Computed values

Task: estimate the optB86b-vdW result for L21 Rh2MnSn.
Answer: Rh spin magnetic moment m_s 0.00 μ_B and Mn spin magnetic moment m_s 3.70 μ_B

Task: estimate the revPBE+D3 result for Rh2Si (space group No. 62).
Answer: Rh spin magnetic moment m_s 0.00 μ_B